DFT results

Task: estimate the HSE06 result for HPuSe (P-6m2, no. 187).
Answer: theoretical VBM–CBM gap 1.2 eV

Task: estimate the r²SCAN result for indium (P63/mmc, no. 194).
Answer: interband contribution to ε_2 at 3 eV 3.5 and interband contribution to ε_2 at 5 eV 0.84

Q: What does r²SCAN give for NbCo4In (F-43m)?
A: The interband contribution to ε_2 at 0.5 eV is 79, the interband contribution to ε_2 at 0.75 eV is 75, the interband contribution to ε_2 at 1 eV is 70, the interband contribution to ε_2 at 1.25 eV is 43, the interband contribution to ε_2 at 1.5 eV is 35 and the interband contribution to ε_2 at 2 eV is 23.

Task: estimate the r²SCAN result for Ag2F8Pd (C2/m, no. 12).
Answer: average Ag Bader charge 1.33 e, average Pd Bader charge 1.89 e and average F Bader charge -0.57 e